ZnCdMgO₃ (space group No. 156) was studied in PBEsol+D3(BJ) (remark: doubtful: it includes the strain energy of another functional's geometry), where its Mg₂ZnO₃–Cd₂ZnO₃ mixing energy (P3̄m1 endmembers as reference) equals 18.62 meV/atom.

Mg3CdZn2O6 (space group P3m1) was studied in MACE-MPA-0 (machine-learned potential) (remark: doubtful: the cell and its end members may not have kept one structure), where its Mg₂ZnO₃–Cd₂ZnO₃ mixing energy (P3̄m1 endmembers as reference) equals 13.78 meV/atom.